{"compound": "Al2Cu4Ti3 (11-20) surface", "space_group": "#164", "system": "thickness t = 6.4 Å", "method": "r2SCAN", "specific surface energy [J m⁻²]": 1.83}
{"compound": "NiMoTi4 (1 1 0) surface", "space_group": "#123", "system": "thickness t = 8.7 Å", "method": "PBEsol", "specific surface energy [J m⁻²]": 2.05}
{"compound": "SnCuPt4 (1 0 0) surface", "space_group": "#12", "system": "thickness t = 6.6 Å", "method": "r2SCAN", "specific surface energy [J m⁻²]": 1.47}
{"compound": "stishovite (SiO2)", "space_group": "P42/mnm", "system": "(100) surface, 10.5 Å film", "method": "r2SCAN", "specific surface energy [J m⁻²]": 1.38, "experiment": "SiO2 (amorphous): mean surface energy = 0.259 J/m² (296 K, surface in air, HF solution calorimetry)"}
{"compound": "Pt5PdCu4", "space_group": "P4/mmm", "system": "(101) surface, 10.8 Å film", "method": "HISS", "remark": "doubtful: it includes the strain energy of another functional's geometry", "specific surface energy [J m⁻²]": 1.84}
{"compound": "Ni4YSb2 (1 0 0) surface", "space_group": "#136", "system": "thickness t = 11.1 Å", "method": "PBEsol", "specific surface energy [J m⁻²]": 1.34}
{"compound": "CuBi2O4 (1 0 0) surface", "space_group": "#139", "system": "thickness t = 9.8 Å", "method": "SevenNet-0 (machine-learned potential)", "specific surface energy [J m⁻²]": 0.60}
{"compound": "Al3Ni2PdHf3 (10-10) surface", "space_group": "#189", "system": "thickness t = 6.0 Å", "method": "PBEsol", "specific surface energy [J m⁻²]": 2.43}
{"compound": "ZnPdF6 (11-20) surface", "space_group": "#148", "system": "thickness t = 10.0 Å", "method": "WC", "specific surface energy [J m⁻²]": 0.76}
{"compound": "Zn2NiFe (1 1 0) surface", "space_group": "#123", "system": "thickness t = 7.4 Å", "method": "PBEsol", "specific surface energy [J m⁻²]": 1.91}
{"compound": "CrV11 (0 1 0) surface", "space_group": "#65", "system": "thickness t = 6.3 Å", "method": "HSE06", "remark": "doubtful: it includes the strain energy of another functional's geometry", "specific surface energy [J m⁻²]": 2.73}
{"compound": "Rh2HfLa (1 1 0) surface", "space_group": "#123", "system": "thickness t = 4.6 Å", "method": "r2SCAN+SOC", "specific surface energy [J m⁻²]": 1.13}
{"compound": "ZrS2 (0 0 1) surface", "space_group": "#227", "system": "thickness t = 12.9 Å", "method": "rev-vdW-DF2", "remark": "doubtful: it includes the strain energy of another functional's geometry", "specific surface energy [J m⁻²]": 0.65}
{"compound": "Al6Cu3Sr2 (10-10) surface", "space_group": "#189", "system": "thickness t = 20.1 Å", "method": "PET-MAD-S 1.6 (machine-learned potential)", "specific surface energy [J m⁻²]": 0.98}
{"compound": "ScCo4Sn2Ge4", "space_group": "I-42m", "system": "(001) surface, 12.4 Å film", "method": "r2SCAN+rVV10", "specific surface energy [J m⁻²]": 1.58}
{"compound": "RhZrSc4 (1 1 0) surface", "space_group": "#12", "system": "thickness t = 12.6 Å", "method": "r2SCAN", "specific surface energy [J m⁻²]": 1.58}
{"compound": "Zn4Ag (1 1 0) surface", "space_group": "#12", "system": "thickness t = 10.5 Å", "method": "vdW-DF-cx", "remark": "doubtful: it includes the strain energy of another functional's geometry", "specific surface energy [J m⁻²]": 1.05}
{"compound": "Pt5Ni", "space_group": "Cmmm", "system": "(010) surface, 17.4 Å film", "method": "rMS-RPBEl", "remark": "doubtful: it includes the strain energy of another functional's geometry", "specific surface energy [J m⁻²]": 1.89}
{"compound": "Cu3Au-type Pd3Pu (1 1 1) surface", "system": "thickness t = 4.7 Å", "method": "MACE-MPA-0 (machine-learned potential)", "specific surface energy [J m⁻²]": 1.12}
{"compound": "ordered Li2S0.5Se0.5 (1 0 1) surface", "space_group": "#123", "system": "thickness t = 13.4 Å", "method": "PBEsol", "specific surface energy [J m⁻²]": 0.35}
{"compound": "VTi2Si3 (0 1 0) surface", "space_group": "#38", "system": "thickness t = 7.5 Å", "method": "HSE06", "remark": "doubtful: it includes the strain energy of another functional's geometry", "specific surface energy [J m⁻²]": 2.23}
{"compound": "TiMgLi2O4 (1 0 0) surface", "space_group": "#119", "system": "thickness t = 8.1 Å", "method": "PBEsol", "specific surface energy [J m⁻²]": 0.68}
{"compound": "GaAgAuSc (1 1 0) surface", "space_group": "#216", "system": "thickness t = 4.6 Å", "method": "r2SCAN+SOC", "remark": "doubtful: it includes the strain energy of another functional's geometry", "specific surface energy [J m⁻²]": 1.07}
{"compound": "AlFeLa2O6 (1 0 0) surface", "space_group": "#87", "system": "thickness t = 5.4 Å", "method": "WC", "remark": "not the ground state; doubtful: it includes the strain energy of another functional's geometry", "specific surface energy [J m⁻²]": 1.18}